compound	functional	remark	out-of-plane electronic dielectric constant of the film
AlF3(10-14) [R-3c] grown on Pt(110) [Fm-3m]	r2SCAN+rVV10	this method missed its lab check	1.99